ordered Ba$_{0.5}$Ca$_{0.5}$O in No. 51 by PBEsol (remark: doubtful: two programs disagree under PBEsol) => mixing energy relative to BaO and CaO in the P63/mmc structure 159.3 meV atom⁻¹
rutile germania in No. 136, -1.5% isotropic strain within the (110) plane by HSE06 => calculated bandgap 4.2 eV [experiment: unstrained GeO2 (rutile, P42/mnm): band gap 4.68 eV]
ordered KBa$_{0.5}$Sr$_{0.5}$I$_{3}$ in No. 146 by TASK => directionally averaged hole effective mass (harmonic mean) 1.371 mₑ
In$_{4}$BN$_{4}$Sb in No. 160, at p = 3 GPa by r2SCAN => volume per atom 16 Å^3/atom
Mo6As5P in P-62m by PET-OMat-S (machine-learned potential) => S-wave velocity of the polycrystalline material 3.661 km s⁻¹, elastic Debye temperature θ$_{D}$ 480.0 K
Sr$_{2}$MgMoO$_{6}$ (strontium magnesium molybdate) in No. 225 by r2SCAN => density 5.280 g/cm3, mean nearest-neighbour distance 2.099 Å, lattice constant a 7.897 Å, average distance between Sr and its 12 nearest neighbours 2.793 Å
Cd2Zn2SSe3 in Amm2 by r2SCAN => volume per atom 25 Å^3/atom
chalcopyrite cadmium germanium phosphide by HSE06 => calculated bandgap 1.7 eV [experiment: band gap 1.8 eV (chalcopyrite, 298 K)]
magnesium titanium oxide (Mg$_{6}$TiO$_{8}$) in No. 225 by r2SCAN => density 3.570 g/cm3, mean nearest-neighbour distance 2.035 Å, lattice constant a 8.427 Å, ⟨d$_{NN}$⟩ (Ti site, 6-fold coordination) 1.954 Å
CrFe$_{5}$Pd$_{4}$ intermetallic in No. 65 by r2SCAN (remark: doubtful: the cell and its end members may not have kept one structure) => mixing energy relative to Cr$_{3}$Pd$_{2}$ and Fe$_{3}$Pd$_{2}$ in the I4/mmm structure 30.23 meV atom⁻¹
LiTiRuBi intermetallic in No. 216 by LDA => E$_{f}$ -0.3 eV atom⁻¹
cesium silver chloride (Cs$_{2}$AgCl$_{7}$) in No. 139, under uniaxial strain of +1.6% in the [001] direction by r2SCAN (remark: without LO-TO splitting) => ω$_{max}$(Γ) 353 cm-1